Calculated properties

At the PBEsol level, orthorhombic ordered PbHf0.5Ti0.5O3 [Pmm2, No. 25] ((100)-plane biaxial strain: -0.5%) shows a longest Pb–neighbour distance in the first coordination sphere of 2.889 Å and a lattice strain perpendicular to the (100) planes of 0.361 %.

According to r2SCAN, orthorhombic Ag2PbGeTe4 [Ama2, No. 40] has a longest Pb–neighbour distance in the first coordination sphere of 4.013 Å.

At the r2SCAN level, orthorhombic Pb3CdTe4 [Imma, No. 74] ((100)-plane biaxial strain: -1.6%) shows a longest Pb–neighbour distance in the first coordination sphere of 3.314 Å and a lattice strain perpendicular to the (100) planes of 0.303 %.

At the r2SCAN level, monoclinic ordered PbGe0.25Sn0.75 [P2, No. 3] (+1% uniaxial deformation along [001]) shows a longest Pb–neighbour distance in the first coordination sphere of 2.973 Å and an average transverse strain of -0.347 %.

According to PBE, Pb2ZrTiO6 [Pmm2] has a longest Pb–neighbour distance in the first coordination sphere of 2.931 Å.

According to PBE, PbTiO3 [Amm2] (+0.75% biaxial strain in the (001) plane) has a longest Pb–neighbour distance in the first coordination sphere of 2.632 Å and a lattice strain perpendicular to the (001) planes of -0.506 %.

According to PBEsol, orthorhombic PbZrO3 [Amm2, No. 38] ((100)-plane biaxial strain: +1.5%) has a longest Pb–neighbour distance in the first coordination sphere of 2.631 Å and a lattice strain perpendicular to the (100) planes of -1.061 %.

According to PBE, orthorhombic SrPbZr2O6 [Pmm2, No. 25] (-1.2% uniaxial deformation along [010]) has a longest Pb–neighbour distance in the first coordination sphere of 2.536 Å and an average transverse strain of 0.410 %.

According to PBEsol, orthorhombic PbGeSSe [Pmc2_1, No. 26] ((010)-plane biaxial strain: -1.5%) has a longest Pb–neighbour distance in the first coordination sphere of 3.551 Å and a lattice strain perpendicular to the (010) planes of 1.757 %.

At the PBEsol level, orthorhombic Pb7SnS4Se4 [Cmmm, No. 65] ((100)-plane biaxial strain: -1.5%) shows a longest Pb–neighbour distance in the first coordination sphere of 3.014 Å and a lattice strain perpendicular to the (100) planes of 1.115 %.

According to PBE, Cd2Zn2PbGeO8 [Pmm2] has a longest Pb–neighbour distance in the first coordination sphere of 2.256 Å.

At the PBEsol level, orthorhombic BaPbHfZrO6 [Pmmm, No. 47] shows a longest Pb–neighbour distance in the first coordination sphere of 2.937 Å.